First-principles data

Formula	Symmetry	System	Functional	Result
Mo<sub>4</sub>S<sub>5</sub>Se<sub>3</sub>	Pm, No. 6	biaxially strained by -2.4% in the (001) plane	PET-OMAD-S+D3(BJ) (machine-learned potential)	E<sub>strained</sub> − E<sub>unstrained</sub> 17.47 meV/atom; mean biaxial stress (tension positive) -7.008 GPa
CuCaP	P6<sub>3</sub>/mmc, No. 194	(0001) biaxial strain, ε<sub>∥</sub> = +1%, ε<sub>⊥</sub> = 0	r²SCAN	E<sub>strained</sub> − E<sub>unstrained</sub> 2.341 meV/atom; mean biaxial stress (tension positive) 2.303 GPa
Bi2RuFeO6	R3	-1.6% biaxial strain in the (0001) plane	MACE-MPA-0 (machine-learned potential)	E<sub>strained</sub> − E<sub>unstrained</sub> 4.239 meV/atom; mean biaxial stress (tension positive) -3.362 GPa
Pt<sub>3</sub>Ta	Pmmn, No. 59	biaxially strained by -1% in the (001) plane	PET-OMat-S (machine-learned potential)	E<sub>strained</sub> − E<sub>unstrained</sub> 4.152 meV/atom; mean biaxial stress (tension positive) -4.292 GPa
ZnRhY<sub>2</sub>	P4/mmm, No. 123	(001) biaxial strain, ε<sub>∥</sub> = +3%, ε<sub>⊥</sub> = 0	MACE-MPA-0 (machine-learned potential)	E<sub>strained</sub> − E<sub>unstrained</sub> 21.78 meV/atom; mean biaxial stress (tension positive) 4.988 GPa
CoKO<sub>2</sub>	Cmme, No. 67	(110) biaxial strain, ε<sub>∥</sub> = +2%, ε<sub>⊥</sub> = 0	PET-OMat-S (machine-learned potential)	E<sub>strained</sub> − E<sub>unstrained</sub> 5.360 meV/atom; mean biaxial stress (tension positive) 2.707 GPa
CuNiCo	Imm2, No. 44	+1.2% [010]/[100] shear strain	EAM (force field)	E<sub>strained</sub> − E<sub>unstrained</sub> 0.539 meV/atom; σ<sub>shear</sub> 1.277 GPa
Mo<sub>3</sub>WS<sub>8</sub>	Imm2, No. 44	+1.5% [100] uniaxial strain	PET-OMat-S+D3(BJ) (machine-learned potential)	E<sub>strained</sub> − E<sub>unstrained</sub> 2.412 meV/atom; uniaxial stress (tension positive) 2.875 GPa
Ba2ZrTiO6	P4/mmm	+0.75% shear strain between [001] and [100]	PBEsol	E<sub>strained</sub> − E<sub>unstrained</sub> 0.249 meV/atom; σ<sub>shear</sub> 0.769 GPa
TiSn<sub>2</sub>Ba<sub>3</sub>O<sub>9</sub>	P4/mmm, No. 123	biaxially strained by +0.8% in the (100) plane	rigid-ion Morse (force field)	E<sub>strained</sub> − E<sub>unstrained</sub> 1.457 meV/atom; mean biaxial stress (tension positive) 2.106 GPa
Ti5CN4	Immm	-2.4% uniaxial strain along [001]	CHGNet 0.3.0 (machine-learned potential)	E<sub>strained</sub> − E<sub>unstrained</sub> 3.820 meV/atom; uniaxial stress (tension positive) -5.159 GPa
CuBiOTe	P4/nmm	+2% biaxial strain in the (100) plane, other dimensions held	PET-OMat-S (machine-learned potential)	E<sub>strained</sub> − E<sub>unstrained</sub> 6.535 meV/atom; mean biaxial stress (tension positive) 2.452 GPa
La2Y2Lu2O9	P3m1	+2.4% uniaxial strain along [0001]	r²SCAN	E<sub>strained</sub> − E<sub>unstrained</sub> 3.038 meV/atom; uniaxial stress (tension positive) 2.863 GPa
SnSi<sub>3</sub>Ge<sub>4</sub>	P-43m, No. 215	biaxially strained by +1% in the (001) plane	PBE	E<sub>strained</sub> − E<sub>unstrained</sub> 1.803 meV/atom; mean biaxial stress (tension positive) 1.191 GPa
ZrHfN<sub>2</sub>	P4/nmm, No. 129	biaxially strained by -1% in the (001) plane	SevenNet-0 (machine-learned potential)	E<sub>strained</sub> − E<sub>unstrained</sub> 3.252 meV/atom; mean biaxial stress (tension positive) -4.327 GPa
SnNiAg<sub>2</sub>	Pmn2<sub>1</sub>, No. 31	(010) biaxial strain, ε<sub>∥</sub> = -2.4%, ε<sub>⊥</sub> = 0	PET-OMat-S (machine-learned potential)	E<sub>strained</sub> − E<sub>unstrained</sub> 13.81 meV/atom; mean biaxial stress (tension positive) -5.804 GPa